r2SCAN meta-GGA predicts that orthorhombic SrLa3Cu2N4 (Amm2) (face: (0 1 0)) has a minimum surface energy among terminations of the (010) plane of 0.75 J/m2 and a work function Φ of the (010) surface (lowest-energy termination) of 1.88 eV.